First-principles data

Q: What does ωB97M-V/SMD//B3LYP-D4 give for Ge–Ge scission by F⁻ in aqueous media (germanium modeled as the Ge(OH)F$_2$–GeH$_3$ cluster) (3 extra explicit H2O, [etchant] = 1 M, associative pathway) (remark: this method missed its lab check; B3LYP-D4 and ωB97M-V disagree, so the saddle may be misplaced; ωB97M-V's barriers for Ge and SiGe are far above those from measured etch rates)?
A: The gas-phase electronic part of the Gibbs energy barrier at 25 °C is -25.3 kJ/mol, the continuum solvation part of the Gibbs energy barrier at 25 °C is 91.1 kJ/mol, the zero-point part of the Gibbs energy barrier at 25 °C is 8.3 kJ/mol, the thermal enthalpy part of the Gibbs energy barrier at 25 °C is -6.8 kJ/mol and the entropic (-TΔS) part of the Gibbs energy barrier at 25 °C is 72.2 kJ/mol.

Task: estimate the ωB97M-V/SMD//B3LYP-D4 result for cleavage of Ge-O in GeH(SiH$_3$)$_2$-OH by OH⁻ in water, GeH(SiH$_3$)$_2$-OH being a cluster model of SiGe (3 extra explicit H2O, [etchant] = 1 M, associative pathway) (remark: this method missed its lab check).
Answer: gas-phase electronic part of the Gibbs energy barrier at 25 °C -77.6 kJ/mol, continuum solvation part of the Gibbs energy barrier at 25 °C 54.3 kJ/mol, zero-point part of the Gibbs energy barrier at 25 °C 3.4 kJ/mol, thermal enthalpy part of the Gibbs energy barrier at 25 °C -2.4 kJ/mol and entropic (-TΔS) part of the Gibbs energy barrier at 25 °C 59.2 kJ/mol

Q: What does ωB97M-V/SMD//B3LYP-D4 give for the aqueous cleavage of the Hf-O bond of HfF3-OSi(OH)3 (a cluster model of a silicate of Hf) by water (3 further explicit waters, in pure water, hydrolysis) (remark: this method missed its lab check; the metal has fewer neighbors than in many solids, so may react far more easily than its film; the metal may hold too few waters; ωB97M-V's barriers on metals are below measured ones; forms with a further bridge, which can be much lower, were left out)?
A: The gas-phase electronic part of the Gibbs energy barrier at 25 °C is 4.9 kJ/mol, the continuum solvation part of the Gibbs energy barrier at 25 °C is 52.6 kJ/mol, the zero-point part of the Gibbs energy barrier at 25 °C is -2.4 kJ/mol, the thermal enthalpy part of the Gibbs energy barrier at 25 °C is -2.1 kJ/mol and the entropic (-TΔS) part of the Gibbs energy barrier at 25 °C is 5.3 kJ/mol.

Q: What does ωB97M-V/SMD//B3LYP-D4 give for the aqueous cleavage of the Si-O bond of SiF-O at a corner of the cube Si8O12, whose other corners bear H (a cluster model of SiO2) by H3PO4 (3 extra explicit H2O, [etchant] = 1 M, associative pathway) (remark: this method missed its lab check)?
A: The gas-phase electronic part of the Gibbs energy barrier at 25 °C is -30.7 kJ/mol, the continuum solvation part of the Gibbs energy barrier at 25 °C is 45.5 kJ/mol, the zero-point part of the Gibbs energy barrier at 25 °C is -2.6 kJ/mol and the thermal enthalpy part of the Gibbs energy barrier at 25 °C is -4.2 kJ/mol.

Q: What does ωB97M-V/SMD//B3LYP-D4 give for OH⁻ attack on an Al(OH)F(H$_2$O)-NHAl(OH)$_2$(H$_2$O) cluster representing AlN with Al–N bond rupture in aqueous medium (explicit solvation by 3 extra waters, 1 molar etchant, hydrolytic mechanism) (remark: this method missed its lab check; the metal has fewer neighbors than in many solids, so may react far more easily than its film; the metal may hold too few waters; ωB97M-V's barriers on metals are below measured ones; forms with a further bridge, which can be much lower, were left out)?
A: The gas-phase electronic part of the Gibbs energy barrier at 25 °C is 60.5 kJ/mol, the continuum solvation part of the Gibbs energy barrier at 25 °C is -7.3 kJ/mol, the zero-point part of the Gibbs energy barrier at 25 °C is -8.7 kJ/mol, the thermal enthalpy part of the Gibbs energy barrier at 25 °C is -1.3 kJ/mol and the entropic (-TΔS) part of the Gibbs energy barrier at 25 °C is 3.1 kJ/mol.

Task: estimate the ωB97M-V/SMD//B3LYP-D4 result for the cleavage of the Si–N bond of the silicon nitride cluster model SiF$_3$-NHSiH$_3$ by HF in aqueous solution (2 extra explicit H2O, [etchant] = 1 M, associative pathway) (remark: this method missed its lab check; rough, as its top isn't a saddle; ωB97M-V's Si-N barriers are far below those from measured etch rates).
Answer: gas-phase electronic part of the Gibbs energy barrier at 25 °C 50.6 kJ/mol, continuum solvation part of the Gibbs energy barrier at 25 °C 15.7 kJ/mol, zero-point part of the Gibbs energy barrier at 25 °C -14.5 kJ/mol, thermal enthalpy part of the Gibbs energy barrier at 25 °C 3.2 kJ/mol and entropic (-TΔS) part of the Gibbs energy barrier at 25 °C -9.1 kJ/mol

Q: What does ωB97M-V/SMD//B3LYP-D4 give for water-induced Ge–Si bond scission in aqueous GeH$_2$(SiH$_3$)-SiH$_3$ (a molecular model of SiGe) (adduct-free direct route in pure H₂O, 2 explicit waters in addition to the reactants) (remark: this method missed its lab check; ωB97M-V's barriers for Ge and SiGe are far above those from measured etch rates)?
A: The gas-phase electronic part of the Gibbs energy barrier at 25 °C is 168.9 kJ/mol, the continuum solvation part of the Gibbs energy barrier at 25 °C is -6.2 kJ/mol, the zero-point part of the Gibbs energy barrier at 25 °C is 3.1 kJ/mol, the thermal enthalpy part of the Gibbs energy barrier at 25 °C is -2.2 kJ/mol and the entropic (-TΔS) part of the Gibbs energy barrier at 25 °C is 46.0 kJ/mol.

Q: What does ωB97M-V/SMD//B3LYP-D4 give for the aqueous cleavage of the Ga-O bond of Ga(OH)2(H2O)-OIn(OH)2(H2O) (a cluster model of an oxide of In, Ga, Zn or Sn, such as IGZO or ITO) by HF with H3O⁺ (3 additional explicit water molecules, 1 M preassociated etchant, incoming ligand binds to the metal first) (remark: this method missed its lab check; the metal has fewer neighbors than in many solids, so may react far more easily than its film; the metal may hold too few waters; ωB97M-V's barriers on metals are below measured ones; forms with a further bridge, which can be much lower, were left out)?
A: The gas-phase electronic part of the Gibbs energy barrier at 25 °C is 184.2 kJ/mol, the continuum solvation part of the Gibbs energy barrier at 25 °C is -150.2 kJ/mol, the zero-point part of the Gibbs energy barrier at 25 °C is -4.3 kJ/mol, the thermal enthalpy part of the Gibbs energy barrier at 25 °C is 0.2 kJ/mol and the entropic (-TΔS) part of the Gibbs energy barrier at 25 °C is -0.9 kJ/mol.

Q: What does ωB97M-V/SMD//B3LYP-D4 give for acid hydrolysis with H$_3$O⁺ of the Si–H bond of Si(SiH$_3$)$_2$F–H, a Si cluster model, in water (3 extra explicit H2O, [etchant] = 1 M, associative pathway) (remark: this method missed its lab check; probably too high, as the hydronium must stay beside the bond)?
A: The gas-phase electronic part of the Gibbs energy barrier at 25 °C is 83.9 kJ/mol, the continuum solvation part of the Gibbs energy barrier at 25 °C is -24.3 kJ/mol, the zero-point part of the Gibbs energy barrier at 25 °C is -4.3 kJ/mol, the thermal enthalpy part of the Gibbs energy barrier at 25 °C is -2.6 kJ/mol and the entropic (-TΔS) part of the Gibbs energy barrier at 25 °C is 56.4 kJ/mol.

Task: estimate the ωB97M-V/SMD//B3LYP-D4 result for hydrolytic Si–O scission aided by H$_3$PO$_4$(aq) in the Si(CH$_3$)(OH)$_2$-OH cluster representing a low-k SiCOH dielectric (3 extra explicit H2O, [etchant] = 1 M, associative pathway) (remark: this method missed its lab check).
Answer: gas-phase electronic part of the Gibbs energy barrier at 25 °C 17.2 kJ/mol, continuum solvation part of the Gibbs energy barrier at 25 °C 0.4 kJ/mol, zero-point part of the Gibbs energy barrier at 25 °C 7.6 kJ/mol, thermal enthalpy part of the Gibbs energy barrier at 25 °C -4.4 kJ/mol and entropic (-TΔS) part of the Gibbs energy barrier at 25 °C 62.5 kJ/mol

Q: What does ωB97M-V/SMD//B3LYP-D4 give for the aqueous cleavage of the Si-C bond of SiF3-CF3 (a cluster model of a low-k film, as made or after a plasma) by HF (3 further explicit waters, etchant at 1 mol/L, associative path) (remark: this method missed its lab check)?
A: The gas-phase electronic part of the Gibbs energy barrier at 25 °C is 103.1 kJ/mol, the continuum solvation part of the Gibbs energy barrier at 25 °C is 22.0 kJ/mol, the zero-point part of the Gibbs energy barrier at 25 °C is -6.8 kJ/mol, the thermal enthalpy part of the Gibbs energy barrier at 25 °C is 2.6 kJ/mol and the entropic (-TΔS) part of the Gibbs energy barrier at 25 °C is -6.9 kJ/mol.

Task: estimate the ωB97M-V/SMD//B3LYP-D4 result for the wet-etch step in which aqueous H$_3$PO$_4$ breaks the In-O bond of In(OH)$_2$(H$_2$O)-OGa(OH)$_2$(H$_2$O) (cluster model of an IGZO- or ITO-type oxide of In, Ga, Zn or Sn) (3 additional explicit water molecules, 1 M etchant, pathway in which the metal first binds the incoming group) (remark: this method missed its lab check; the metal has fewer neighbors than in many solids, so may react far more easily than its film; the metal may hold too few waters; ωB97M-V's barriers on metals are below measured ones; forms with a further bridge, which can be much lower, were left out).
Answer: gas-phase electronic part of the Gibbs energy barrier at 25 °C 81.9 kJ/mol, continuum solvation part of the Gibbs energy barrier at 25 °C -36.5 kJ/mol, zero-point part of the Gibbs energy barrier at 25 °C -4.6 kJ/mol, thermal enthalpy part of the Gibbs energy barrier at 25 °C -2.6 kJ/mol and entropic (-TΔS) part of the Gibbs energy barrier at 25 °C 5.5 kJ/mol